SiBrI3* → SiBrI2* + I* on Si-terminated TiSi(210) (b < c < a) by RPBE//rev-vdW-DF2 (remark: it probably has a faster way to split; further bonds break past the saddle) → transition-state energy referenced to the vapor-phase reactant -0.67 eV
GaAs in F-43m, #216, As vacancy at the coherent (111) twin boundary, polar rotation twin boundary, defect charge +1, with respect to the same defect in the bulk on the lower-energy side by PBEsol on rescaled r²SCAN geometries (VASP) (remark: not checked against measurements; uncertain by about 0.005 eV from the potential step across the fault) → site energy at 1.2 Å from the fault center toward the cation face (hexagonal stacking) -0.047 eV, segregation energy E_seg (negative if favorable) in locally cubic stacking, 2.1 Å from the fault center on the anion-face side -0.052 eV
gaseous AlMe(OAc), name: (acetato)(methyl)aluminium by ωB97X-D3(BJ) → zero-point energy correction 2.391 eV
amorphous InGaZnO4, O atom (bonded to 1 In, 1 Ga and 1 Zn; 1.90 Å from the defect) at interstitial H (charge -1; as a hydroxyl; nearest metals Ga at 2.3 Å, Ga at 2.4 Å, Zn at 2.4 Å, In at 2.6 Å and Zn at 2.7 Å) by r²SCAN (remark: not checked against measurements; a learned potential made the glass; it may ionize in a larger cell; metals trap two of the electrons, and in HSE06 such forms are almost never as stable as charge +1; includes a lasting rearrangement of the glass; without the cell's charged background, about 0.2 eV higher per unit of positive charge; with the core hole its sign may differ) → initial-state O 1s core-level binding energy shift relative to the O average in the defect-free film 0.26 eV, initial-state contribution to the O 1s binding energy shift, referenced to the same atom with no defect present 0.21 eV
solid-state Yb(C5H5)3, molecular crystal, P212121, Z = 4 (primitive cell) by PBE0-D4//rev-vdW-DF2 (remark: the same calculation in rev-vdW-DF2 missed its lab check on differences between like compounds; melting and decomposition are ignored; this method overstates metal-organics' vapor pressures, on average over tenfold) → log₁₀[p_vap(25 °C)/Pa] -1.7, log₁₀[p_vap(125 °C)/Pa] 2.6, log₁₀[p_vap(175 °C)/Pa] 4.0, log₁₀[p_vap(225 °C)/Pa] 5.1, T_sub(P_vap = 1 Torr) 384 K
InAs, substitutional silicon on the indium site (Si(In)), q = +1 by r²SCAN (remark: the host's gap nearly or wholly closes in this functional) → diagonal element of the isotropic on-site force-constant matrix of Si 10.4 eV/Å²
AlN in P63mc, #186, Al recoil, hexagonal wurtzite lattice, struck atom bound to 4 nitrogen atoms, cell of 192 atoms at 0 K, a single 42.8 eV recoil in the [0.91 -0.22 -0.69 -1] direction, 48° from heading straight for a bonded atom, initial line of flight missing the nitrogen atom 4.3 Å ahead by 0.9 Å by r²SCAN (remark: not checked against measurements) → total formation energy of the relaxed residual defects 11.44 eV
polar orthorhombic (Pca21) Hf0.5Zr0.5O2 with Sm on 6.25% of the cation sites and compensating vacancies on 1.56% of the O sites, zero external stress, single Hf15Zr15Sm2O63 SQS cell, concerted ferroelectric switching via tetragonal geometry by LDA (remark: not checked against measurements; the tetragonal structure is distorted) → total energy change on polarization reversal with the dopant configuration frozen 23.9 meV per formula unit, P_sp (half the switching charge along c) 50.8 μC/cm²
monoclinic HfO2, nitrogen interstitial (N(i)), spin state with total moment 0 μB for defect charge -1 and 1 μB for defect charge -2 by HSE06 (remark: one charge is never the lowest (negative U); the host also self-traps holes; such energies were too low in their lab check) → vertical transition energy for radiative hole capture, initial charge state -2 1.45 eV
SiO2 on Si3N4, Si atom (bonded to 3 N at 1.80 to 2.12 Å; 3.4 Å from the defect's centre; 6.3 Å into the amorphous Si3N4 from the interface) at an N vacancy (charge -2; spin moment 1 μB; 4.6 Å into the amorphous Si3N4 from the interface) in a stack by HSE06 (remark: one small model of the interface; atoms move off their sites) → ground-state IAO charge of Si 0.59 e
amorphous SiO2 film surface with an areal OH density of 4.1/nm², reaction O-H* + LaCp3 → O-La(C5H5)2* + CpH (LaCp3 = tris(cyclopentadienyl)lanthanum), simulation cell cross-section 1.45 nm² by optB88-vdW//r²SCAN+rVV10 (remark: not checked against measurements; one patch of a glass that a learned potential made; the slab has a lower form) → reaction energy from the separated reactants to the adsorbed products -1.92 eV, net reaction energy with reactants and products at infinite separation -1.18 eV, byproduct desorption energy, E_des 0.74 eV
free-standing (010) slab of monoclinic (P21/c) Hf0.5Zr0.5O2 with 6 cation layers, hafnium and zirconium occupying alternate planes, 3 H2O added to each face of the 27 Å² cell by r²SCAN+rVV10 (remark: not checked against measurements; some molecules are loosely bound and turn easily; sensitive to the arrangement of H) → d_1,2 (cation layers numbered from the higher-E_vac surface) 2.611 Å, d_2,3 (cation layers numbered from the higher-E_vac surface) 2.606 Å, d_3,4 (cation layers numbered from the higher-E_vac surface) 2.604 Å, d_4,5 (cation layers numbered from the higher-E_vac surface) 2.606 Å, d_5,6 (cation layers numbered from the higher-E_vac surface) 2.610 Å
O vacancy near the a-HfO2/monolayer-MoS2 interface, distance to interface 1 = 5.2 Å, in a-HfO2, Hf coordination number 4 by HSE06+D3(BJ) (remark: one site in one model; a nearby site is lower; a lower state of another sort isn't counted; not converged with the cell's size; a lower structure may be missing; this method missed its lab check) → effective U for charge state +1 -0.54 eV
5-layer stack of MoS2 in AbA CaC BcB CaC AcA stacking, site order: bottom to top, uppercase = anion by r²SCAN+rVV10 (remark: not checked against measurements) → change in average atomic-site electrostatic potential from layer 1 to layer 2 (numbered from the bottom up) 62.7 mV, sheet density of electrons donated by layer 1 to layer 2 above -1.79 ×10¹² cm⁻², change in average atomic-site electrostatic potential from layer 2 to layer 3 (numbered from the bottom up) 55.9 mV, sheet density of electrons donated by layer 2 to layer 3 above -1.80 ×10¹² cm⁻², change in average atomic-site electrostatic potential from layer 3 to layer 4 (numbered from the bottom up) -56.1 mV, sheet density of electrons donated by layer 3 to layer 4 above 1.80 ×10¹² cm⁻²
In-Ga-Zn oxide (amorphous, 1:1:4 metal atomic ratio), Zn atom (bonded to 4 O; 3.39 Å from the defect) at an O vacancy holding one H (charge +1; as H on metal; the missing O was bonded to 1 In, 1 Ga and 2 Zn; nearest metals Ga at 1.9 Å, Zn at 2.0 Å, In at 2.5 Å, Zn at 2.6 Å and Zn at 3.3 Å) by LAK on r²SCAN geometries (remark: such values missed their lab check; a learned potential made the glass) → ⁶⁷Zn quadrupolar coupling constant C_Q 25.5 MHz
gas-phase reaction NH3 + cyclo[OSiH2OSiH2] → NH2SiH2OSiH2OH, second reactant: a molecular model of a siloxane ring of two Si; surface modeled: silica by transition-state theory with Eckart tunneling on ωB97M-V//ωB97X-D3(BJ) (remark: not checked against measurements) → log10 of the high-pressure-limit rate constant (cm³ molecule⁻¹ s⁻¹) at 100 °C -18.9, log10 of the high-pressure-limit rate constant (cm³ molecule⁻¹ s⁻¹) at 200 °C -17.6, log10 of the high-pressure-limit rate constant (cm³ molecule⁻¹ s⁻¹) at 300 °C -16.8, log10 of the high-pressure-limit rate constant (cm³ molecule⁻¹ s⁻¹) at 400 °C -16.1
Ce-alloyed polar Pca2₁ HfO2 with Ce on 18.8% of cation sites, zero stress, one Hf26Ce6O64 SQS supercell, coherent switching, oxygen moving across the cation planes, Pbcm pathway by PBEsol (remark: the same calculation in r2SCAN+rVV10 missed its lab check; real films switch at far lower fields) → E_c,int from the path's maximum slope, forward direction 16.0 MV/cm, intrinsic coercive field from the maximum slope of the switching path, backward 15.3 MV/cm
aqueous C2H4N3⁺ ion, singlet, protonated at ring N ×2; ligand, in any protonation state: 1,2,3-triazole by B3LYP-D4/C-PCM with no outer waters → d(N–H) of the most positively charged hydrogen 1.025 Å, vibrational ZPE 191.7 kJ/mol
isolated Mo adatom at the B-type step (triangular microfacet) on Pt(111) by PBEsol (remark: the adatom is metastable, as it's lower once it enters or rearranges the surface) → E(step foot) − E(terrace) -1.177 eV
oxygen vacancy with 2 incorporated hydrogen atoms near the interface of amorphous HfO2 on amorphous InGa3Zn2O8, at a depth of 1.0 Å in amorphous HfO2 from interface 1 by HSE06 (remark: one site in one model) → net spin polarization N↑ − N↓ in charge state 0 0.00 μB
polar orthorhombic (Pca21) ZrO2 with Ba on 3.12% of the cation sites and compensating vacancies on 1.56% of the O sites, (001) film with ε_xx = ε_yy = -3% in the film plane, one Zr31BaO63 SQS supercell, homogeneous reversal, former spacer layers carrying the polarization afterwards and former polar layers acting as spacers by LDA (remark: the same calculation in r2SCAN+rVV10 missed its lab check; real films switch at far lower fields) → E_c,int from the path's maximum slope, forward direction 10.5 MV/cm, intrinsic coercive field from the maximum slope of the switching path, backward 6.8 MV/cm
SiH3N(CH3)2 adsorbed on the (110) facet of tetragonal-phase MoSi2 terminated by molybdenum and silicon by RPBE//rev-vdW-DF2 (remark: the same calculation in rev-vdW-DF2 missed its lab check; some starts fell apart, so it may be short-lived) → surface binding energy of the adsorbate, E_b (negative if bound) -0.54 eV, formation energy referenced to gas-phase CH4, NH3, SiH4 and H2 1.59 eV
the second intermediate in the aqueous cleavage of the Si-O bond of SiF2-O in the ring SiF2O(SiH2O)2 (a cluster model of strained SiO2) by H3PO4, 3 further explicit waters, etchant at 1 mol/L, associative path; at this point: adduct by B3LYP-D4/C-PCM → Si-O bond distance (bond to the leaving group) 2.007 Å
Ge-alloyed polar Pca2₁ ZrO2 with Ge on 6.25% of cation sites, ε_xx = ε_yy = +1% referred to the polar phase's (001) plane, this phase's own lowest-energy orientation, one SQS realization, Zr30Ge2O64 by PBEsol (remark: not checked against measurements) → theoretical E_gap (counting any defect levels) 3.70 eV
reaction [Si(C2H3O2)(OH)3] + C2H4O2 ⇌ [Si(C2H3O2)2(OH)2(H2O)] in aqueous solution, ligand, in any protonation state: acetate by r²SCAN-D4/SMD//B3LYP-D4 with 12 explicit outer waters (remark: not checked against measurements, and ωB97M-V/SMD's mean absolute error on binding constants is 1.8 log units) → base-10 logarithm of the equilibrium constant at 25 °C -9.1
gaseous Ir(C2H4)⁻, singlet, anion of: (ethylene)iridium by B2GP-PLYP-D3(BJ)//ωB97X-D3(BJ) (remark: a ground state's spin is unsure) → singlet–triplet electronic energy gap (E_T − E_S) 0.06 eV
substitutional nitrogen impurity (N_O) in amorphous In-Ga-Zn-O of composition In:Ga:Zn = 5:1:6, on the oxygen site formerly bound to zinc at 1.99 and 2.12 Å and to indium at 2.05 and 2.31 Å, Fermi energy at the conduction band edge, with respect to ½N2 and ½O2 by DD-PBE0 (remark: a learned potential made the glass; not checked against measurements, and a related check on crystals missed; one site in one model) → formation energy in charge state +1 5.93 eV, formation energy in charge state -1 4.10 eV
gaseous POBr, name: bromooxophosphorus by binary-encounter-Bethe (BEB) theory on Hartree-Fock orbitals with an ωB97M-V threshold (remark: not checked against measurements) → total electron ionization (EI) cross-section maximum 7.85 Å², peak position of the electron-impact ionization cross section 72 eV
gaseous SiCl4, name: silicon tetrachloride by PBE0-D3(BJ)//ωB97X-D3(BJ) (remark: this method's mean absolute error is over its lab check's limit) → adiabatic electron affinity (EA_a) 0.79 eV
CH2CHCH2O(a) → CH2CHCH2(a) + O(a) on the Co(0001) facet by r²SCAN+rVV10//rev-vdW-DF2 (remark: the same calculation in rev-vdW-DF2 missed its lab check) → forward activation barrier from the adsorbed reactant 0.58 eV
gas-phase ligand-exchange reaction MoF6 + SiH2Cl2 → MoClF5 + SiH2ClF by ωB97X-D3(BJ) → singlet TS entropy relative to isolated reactants (T = 298 K, p = 1 bar) -172.2 J/(mol K), ZPE contribution to ΔH‡ relative to the separated reactants on the singlet surface 6.4 kJ/mol
gaseous RuO2H2, name: dihydridodioxoruthenium by ωB97M-V//ωB97X-D3(BJ) → Ru 4d contribution to the hole orbital after ionisation without geometry relaxation 62 %, O 2p contribution to the hole orbital after ionisation without geometry relaxation 34 %, rms radius of the hole orbital for vertical ionization 1.3 Å